| compound | symmetry | system | method | remark | result |
|---|---|---|---|---|---|
| Ti2CSi | P63/mmc | Ga substituting for Si, 25% Ga | AM05 | - | density of states within about 0.4 eV of the Fermi level 0.367 states/eV per atom |
| Mg3ZrIr4 | P4/mmm | neutral Zr-on-Mg antisite (site 1 of 3), 32-atom cell | HSE06 | - | density of states within about 0.4 eV of the Fermi level 0.268 states/eV per atom |
| BaMgAuZn | R3m, No. 160 | - | r2SCAN | - | density of states within about 0.4 eV of the Fermi level 0.562 states/eV per atom |
| Zr3Mn2Au | P4/mmm | neutral Mn-on-Zr antisite (13-fold site), 24-atom cell | MS0 | - | density of states within about 0.4 eV of the Fermi level 0.903 states/eV per atom; spin polarisation near the Fermi level -28.00 %; net spin moment of the cell 21.06 μB; largest spin moment on one atom 3.902 μB |
| Ta3AlB8 | P6/mmm | Cl substituting for B (site 1 of 2), 12.5% Cl | rSCAN | doubtful: the average over energy may be far from the value at the Fermi level itself, and can even change the other way | density of states within about 0.4 eV of the Fermi level 0.249 states/eV per atom |
| Ca2Pd4Ge3Si | P-4m2, No. 115 | neutral point defect Si_i, periodic cell with 30 atoms | PBEsol | - | density of states within about 0.4 eV of the Fermi level 0.453 states/eV per atom |
| Sc10Ge3Te3 | P-62m, No. 189 | - | r2SCAN | - | density of states within about 0.4 eV of the Fermi level 0.748 states/eV per atom |
| Si2C (disilicon carbide) | I-4m2, No. 119 | point defect As_Si (next to 4 C), site fraction 1/20 | PBEsol | - | density of states within about 0.4 eV of the Fermi level 0.223 states/eV per atom |
| Hf4InGaN2 | P-6m2 | B substituting for N, 1 in 8 | PBEsol | - | density of states within about 0.4 eV of the Fermi level 0.326 states/eV per atom |
| Ti4C2AsSe | P-6m2, No. 187 | neutral point defect Vac_Ti (site 2 of 2), periodic cell with 32 atoms | LDA | - | density of states within about 0.4 eV of the Fermi level 0.499 states/eV per atom |
| MgRu2Al3 | P4/mmm | Ca substituting for Mg, 1 in 9 | optB88-vdW | doubtful | density of states within about 0.4 eV of the Fermi level 0.273 states/eV per atom |
| Ca2Pt2In | C2/c, No. 15 | point defect Ni_Pt, dopant: Ni, 8.33% | HSE06 | - | density of states within about 0.4 eV of the Fermi level 0.310 states/eV per atom |
| In3Al2As5 | C2/m, No. 12 | neutral point defect Vac_As (site 1 of 3), periodic cell with 30 atoms | LDA | - | density of states within about 0.4 eV of the Fermi level 0.377 states/eV per atom |
| LuCuAl | P31m, No. 157 | neutral point defect Al_Lu, periodic cell with 27 atoms | HSE06 | - | density of states within about 0.4 eV of the Fermi level 0.387 states/eV per atom |
| TaMo3Se6Te2 | P1, No. 1 | point defect I_Te (next to 1 Mo and 2 Ta), site fraction 1/4 | MGGAC | - | density of states within about 0.4 eV of the Fermi level 0.205 states/eV per atom |
| Ti6PtIn | Pm-3, No. 200 | neutral point defect O_i, periodic cell with 32 atoms | BEEF-vdW | - | density of states within about 0.4 eV of the Fermi level 1.168 states/eV per atom |
| θ-Al2Cu | I4/mcm | Na substituting for Al, 3.12% Na | r2SCAN | doubtful | density of states within about 0.4 eV of the Fermi level 0.338 states/eV per atom |
| Pt2AgB | P21/m | Pb substituting for Ag, 1 in 8 | r2SCAN+rVV10+SOC | - | density of states within about 0.4 eV of the Fermi level 0.278 states/eV per atom |
| Ta3WCu4Al4 | Cm, No. 8 | point defect Hf_Ta (next to 7 Al, 5 Cu, 1 Ta and 3 W), site fraction 1/9 | PBEsol | - | density of states within about 0.4 eV of the Fermi level 0.467 states/eV per atom |
| PdZrMoSe6 | Cm, No. 8 | neutral point defect B_i, periodic cell with 27 atoms | optB88-vdW | - | density of states within about 0.4 eV of the Fermi level 0.316 states/eV per atom |
| Ir3S8 | R-3, No. 148 | - | LDA | - | density of states within about 0.4 eV of the Fermi level 0.268 states/eV per atom |
| Zr8Ga3Co | P422, No. 89 | - | r2SCAN | - | density of states within about 0.4 eV of the Fermi level 1.163 states/eV per atom; shear modulus (Hill average) 22.08 GPa; Young's modulus (Hill average) 62.23 GPa; energy of mixing from Zr2Co and Zr2Ga in the I4/mcm structure 45.82 meV/atom; Poisson's ratio (Hill average) 0.409; longitudinal speed of sound in a polycrystal 4.542 km/s |
| ScRhSi3 | Cmmm, No. 65 | - | r2SCAN | - | density of states within about 0.4 eV of the Fermi level 0.404 states/eV per atom |
| Sc4SbS3 | P63/mmc | neutral Sc-on-Sb antisite, 48-atom cell | LDA | - | density of states within about 0.4 eV of the Fermi level 0.550 states/eV per atom |